Calculated properties

PBEsol on HSE06 geometries run on m-hafnia, tin–titanium defect pair (Sn(Hf)–Ti(Hf)), charge -1, spin 1/2, about C1 symmetry, nucleus: O with 3 Hf at 2.12 to 2.21 Å and 1 Ti at 2.19 Å, 2.19 Å from the atom with the most spin finished: ¹⁷O A_iso = 2.85 MHz, anisotropic ¹⁷O hyperfine coupling constant b (A∥ = a + 2b) = -2.33 MHz, C_Q(¹⁷O) = -0.68 MHz, site spin magnetisation (Voronoi-cell integration) = 0.019 electrons
HSE run on oxygen interstitial close to the amorphous ZrO2/amorphous Al2O3 interface, located 4.3 Å inside the amorphous ZrO2 layer from interface 1, coordinated by 1 O + 2 Zr at charge +2 and by 3 Zr at charge -2 (remark: one site in one model; a metastable level; its depth differs with its charge; this method missed its lab check; includes rebonding) finished: unrelaxed trap level (-1 → -2, initial-state geometry) above the valence band top of amorphous ZrO2 = 3.36 eV, E_relax after vertical transition (-1 → -2) = 1.82 eV, ΔQ between the relaxed geometries of charge states -1 and -2 = 16.5 amu^½ Å
r²SCAN+rVV10 run on otherwise uncovered (10-10) surface of GaN, reaction N2H4(g) + CH3* → N2H3* + CH4(g) (exchange with a surface group; the molecule's H atom bonds to the surface group's C atom, and the rest of the molecule stays on the surface) at a surface Ga atom, next to an H-covered N atom, in-plane cell area 1.32 nm² finished: difference in zero-point energy between the transition state and the adsorbed state = -0.13 eV, change in the transition-state energy on including ZPE, versus separated reactants = -0.06 eV, zero-point vibrational contribution to ΔE_ads in the pre-reaction state = 0.07 eV, zero-point energy correction to the reaction energy from the separated reactants to the separated products = -0.01 eV
ωB97X-D3(BJ) run on reactant complex of the gas-phase protolysis Ni(dmap)2 + N2H4 → Ni(NH2NH)(dmap) + Hdmap, singlet; Hdmap: 1-dimethylamino-2-propanol, dmap: 1-dimethylamino-2-propoxide finished: entropy with respect to the infinitely separated reactants (298 K, 1 bar) = -148.1 J/(mol K), Hirshfeld partial charge summed over the first reactant's atoms = 0.01 e
HSE run on wurtzite AlN [P63mc], Zr on Al's site next to a vacancy of N, charge -1, spin 1/2, about Cs symmetry, nucleus: N with 4 Al at 1.88 to 1.92 Å, 4.12 Å from the atom with the most spin, mean of 2 alike finished: isotropic hyperfine parameter A_iso of ¹⁴N = 3.08 MHz, ¹⁴N anisotropic hyperfine constant b (A∥ = a + 2b) = 0.58 MHz, ¹⁴N nuclear quadrupole coupling constant = -0.13 MHz, η_Q = 0.54, site spin magnetisation (Voronoi-cell integration) = 0.011 electrons, net s-electron spin within the atom's projector augmented-wave sphere = 0.001 electrons
RPBE//r²SCAN+rVV10 run on α-cristobalite SiO2(101) with 4.9 single silanols per nm², reaction O-H* + Al(OiPr)3 → O-Al(OiPr)2* + iPrOH (first ligand exchange), 1.63 nm² cell (remark: not checked against measurements) finished: pre-reaction adsorption energy (negative = energetically favorable) = -0.61 eV, overall reaction energy ΔE (isolated reactants → isolated products) = -0.71 eV, ΔE from infinitely separated reactants to infinitely separated products for the best of the sites tested = -0.87 eV, energy of the adsorbed products relative to the separated reactants, prior to desorption = -1.14 eV, gaseous product desorption energy = 0.42 eV
a mean-field microkinetic model on RPBE//rev-vdW-DF2 (worse than guessing on published processes) run on thermal ALD of Ir on Ir(111) from Ir(hfac)(CO)2, then HCOOH, doses: 10 Pa for 2 s then 100 Pa for 10 s, with 5 s purges, hfac: hexafluoroacetylacetonate (remark: this model missed its lab check; the model has no sink for the precursor's carbon, so any that stays limits growth; no growth of Ir; that may be false, as this functional puts deposition too far uphill) finished: net areal density of Ir atoms added per cycle at 100 °C = 0.00 atoms/nm², net areal density of Ir atoms added per cycle at 200 °C = 0.00 atoms/nm², net areal density of Ir atoms added per cycle at 300 °C = 0.00 atoms/nm², net areal density of Ir atoms added per cycle at 400 °C = 0.00 atoms/nm²
rev-vdW-DF2 run on hydroxylated alpha-Al2O3 (0001) carrying 15.3 × 10¹⁴ bridging OH/cm², band of the bend of OH bonded to two Al (the highest in wavenumber of 4 such; one mode per cell) at the reacting site before the step Ru(chd)(CO)3 → Ru(chd)(CO)2* + CO (chd = 1,3-cyclohexadiene), 1.4 nm² supercell (remark: not checked against measurements) finished: infrared band strength per cell for out-of-plane polarisation = 16 km/mol
HSE06 (relaxed in HSE06) run on interstitial H in non-crystalline Sn-Zn oxide of metal ratio Sn:Zn = 2:1, site-averaged, Fermi level at the conduction band minimum (n-type limit), ½H2 reference (remark: a learned potential made the glass; not checked against measurements; some of its traps are shallow in r2SCAN, and may ionise in a larger cell) finished: formation energy in charge state -1 = 0.40 eV
r²SCAN on HSE06 geometries run on zinc-blende GaP [F-43m], Au on Ga's site, charge +1, spin 3/2, about Td symmetry, nucleus: P with 4 Ga at 2.36 to 2.37 Å, 5.95 Å from the atom with the most spin, mean of 12 alike (remark: the ground state is unsure; the isotropic part lacks core polarization) finished: A_iso(³¹P) = 13.5 MHz, dipolar ³¹P hyperfine coupling T (A∥ = A_iso + 2T) = 5.21 MHz
RPBE ΔSCF on r²SCAN+rVV10 geometries run on Ru(0001), with a full layer of H in fcc hollows, C atom (in C4H9O; bonded to 2 H and 2 C; one of 2 alike) of reacted butanal (turned into C4H9O (with H from the slab, on Ru)), coverage 0.99 per nm² (remark: not checked against measurements; other products may be lower; the hole is probably overscreened in this small cell) finished: core-level C 1s binding-energy shift (relative to C bonded to 2 H and 2 C in gaseous butanal, a mean over 2 such atoms, after adding the adsorbate-free surface's work function) = -1.40 eV
r²SCAN on HSE06 geometries run on hexagonal lanthana, zinc replacing lanthanum (Zn(La)), charge -2, spin 1/2, about Cs symmetry, nucleus: La with 7 O at 2.39 to 2.73 Å, 5.54 Å from the atom with the most spin (remark: this charge is never the stable one) finished: site spin magnetisation (Voronoi-cell integration) = 0.004 electrons
HSE06 on r²SCAN geometries run on amorphous GaZnO_x (Ga/Zn = 1/1), O atom (bonded to 1 Ga and 2 Zn; 3.40 Å from the defect) at an O vacancy (charge 0; the missing O was bonded to 2 Ga and 1 Zn; nearest metals Ga at 1.5 Å, Ga at 1.6 Å, Zn at 2.3 Å, Zn at 3.3 Å and Ga at 3.6 Å) (remark: such values missed their lab check; a learned potential made the glass; the sign means little, as η is near 1) finished: ¹⁷O C_Q = 4.62 MHz
RPBE//r²SCAN+rVV10 run on GaN(11-20) clean surface, neutral Ca atom on Ga's site, surface cell area 1.14 nm² (remark: r2SCAN+rVV10 missed its lab check) finished: energy change on moving the solute from the fifth to the second atomic layer (negative if favourable) = -0.42 eV, E_seg (atomic layer 5 → 3, negative if favorable) = -0.24 eV, energy of the substituent in layer 4 relative to layer 5 (negative if favourable) = 0.02 eV
HSE06 on r²SCAN geometries run on amorphous InGaO_x (In/Ga = 1/2), Ga atom (bonded to 4 O; to 5 O without the defect; 2.52 Å from the defect) at interstitial H (charge -1; as a hydroxyl; nearest metals Ga at 2.5 Å, Ga at 2.5 Å, Ga at 2.5 Å, Ga at 2.6 Å and In at 2.8 Å) (remark: such values missed their lab check; a learned potential made the glass; metals trap two of the electrons, and in HSE06 such forms are almost never as stable as charge +1; includes a lasting rearrangement of the glass) finished: quadrupole interaction constant C_Q of the ⁷¹Ga nucleus = -15.7 MHz
r²SCAN with a full core hole run on amorphous multicomponent oxide with In, Ga and Zn cations in a mole ratio of 3:1:1, O atom (neighbours Ga at 1.82 Å (which has 4 O), In at 2.08 Å (6 O), In at 2.13 Å (5 O)), sample 6, generated by quenching, no defect introduced, smeared by 1 eV, energy axis anchored to the peak position measured for ZnO (remark: not checked against measurements; a learned potential made the glass) finished: σ_peak (O K-edge absorption, 1st of 4 peaks) = 1.16 Mb, absolute height of the 2nd of 4 peaks in the oxygen K-edge absorption spectrum = 0.75 Mb, O K-edge absorption cross section at the 3rd of 4 peaks = 0.77 Mb, O K-edge XAS peak cross-section (peak 4 of 4) = 0.58 Mb
r²SCAN with semicore states run on amorphous multicomponent oxide with In, Ga and Zn cations in a mole ratio of 5:1:3, In atom (bonded to 6 O at 2.18 to 2.36 Å), pristine, quenched model 6 (remark: such values missed their lab check, which had only other elements; a learned potential made the glass) finished: QCC C_Q for In-115 = -187 MHz
ωB97M-V/C-PCM//B3LYP-D4 run on the aqueous cleavage of the Si-Si bond of SiH2-Si on an edge of a ten-atom cage cut from silicon and capped with H, as on a (100) face (a cluster model of silicon) by HF2⁻, 3 further explicit waters, etchant at 1 mol/L, associative path (remark: this method missed its lab check; the change with temperature is unreliable; rough, as its top isn't a saddle; B3LYP-D4 and ωB97M-V disagree, so the saddle may be misplaced) finished: log10 of the reaction rate per bond in 1/s from the Eyring equation at 80 °C with 1 M etchant = -2.0
ωB97X-D3(BJ) run on gaseous TeCl(OSiMe3), name: chloro(trimethylsiloxo)tellurium finished: Te–Cl interatomic distance = 2.322 Å, Te–O interatomic distance = 1.921 Å, Cl–Te–O angle = 98 °
r²SCAN ΔSCF run on amorphous InGaO_x (In/Ga = 1/1), O atom (neighbours Ga at 1.90 Å (which has 4 O), In at 2.05 Å (5 O), In at 2.16 Å (5 O); 2.36 Å from the defect) at interstitial H (charge -1; as H on metal; nearest metals Ga at 1.7 Å, In at 1.9 Å, Ga at 2.9 Å, Ga at 3.0 Å and In at 3.5 Å) (remark: not checked against measurements; a learned potential made the glass; usually not the lowest form at this charge; without the cell's charged background, about 0.2 eV higher per unit of positive charge) finished: ΔE_B(O 1s) with respect to the pristine-film O average = -0.60 eV
ωB97M-V/SMD//B3LYP-D4 run on Ta–N bond breaking by OH⁻(aq) in the TaO(OH)2-NHTaO(OH)2 cluster model of an oxidized Ta nitride surface, 3 additional explicit water molecules, 1 M etchant, hydrolysis (remark: this method missed its lab check; the metal has fewer neighbors than in many solids, so may react far more easily than its film; the metal may hold too few waters; ωB97M-V's barriers on metals are below measured ones; forms with a further bridge, which can be much lower, were left out) finished: gas-phase electronic energy term in the Gibbs free energy barrier ΔG‡ at 25 °C = 51.3 kJ/mol, implicit-solvent correction to the activation free energy at 25 °C = -1.4 kJ/mol, ZPE correction to the activation free energy at 25 °C = -6.8 kJ/mol, thermal enthalpy part of the Gibbs energy barrier at 25 °C = 0.2 kJ/mol
r²SCAN run on amorphous Ga2O3, O atom (bonded to 3 Ga; 3.48 Å from the defect) at an O vacancy (charge +2; the missing O was bonded to 3 Ga; nearest metals Ga at 1.9 Å, Ga at 2.4 Å, Ga at 2.7 Å, Ga at 3.0 Å and Ga at 3.2 Å) (remark: not checked against measurements; a learned potential made the glass; without the cell's charged background, about 0.2 eV higher per unit of positive charge; with the core hole its sign may differ) finished: O 1s BE shift (initial state only) vs. mean O BE of the defect-free film = 0.26 eV, initial-state O 1s core-level binding energy shift relative to the same atom in the defect-free structure = -0.42 eV
r²SCAN run on NbAl3 [I4/mmm], Os on Al's site, the lowest of the inequivalent sites (remark: not checked against measurements) finished: solution energy of Os relative to bulk Os and bulk Al = 1.71 eV
LAK on r²SCAN geometries run on amorphous multicomponent oxide with In, Ga and Zn cations in a mole ratio of 3:2:1, Ga atom (bonded to 4 O; to 5 O without the defect; 2.46 Å from the defect) at interstitial H (charge -1; as a hydroxyl; nearest metals Ga at 2.4 Å, Ga at 2.5 Å, In at 2.6 Å, In at 2.9 Å and Ga at 3.3 Å) (remark: such values missed their lab check; a learned potential made the glass; metals trap two of the electrons, and in HSE06 such forms are almost never as stable as charge +1) finished: quadrupole interaction constant C_Q of the ⁷¹Ga nucleus = 24.5 MHz